r2SCAN+rVV10 predicts that a surface Al atom (bonded to 5 O; 1.9 Å below the adsorbate-free surface's top heavy atom) beside intact adsorbed CF2 on amorphous Al2O3 bearing 7.2 OH groups per square nanometer (0.90 nm⁻² coverage) (remark: one small patch, and a learned potential made the glass; the surface is metastable, as it has a lower form; at best metastable, as a reacted form is lower; a bond of the surface opens) has a shortest bond length Al-O of 1.76 Å and a longest bond length Al-O of 2.07 Å.